With PBE+D3(BJ), we obtain for a 2D form of SnSSe (space group Pm) (2 layers) a conduction band minimum below the vacuum level of 5.3 eV. With revTPSS, we obtain for a 2D form of PbS (lead sulphide) a conduction band minimum below the vacuum level of 2.7 eV.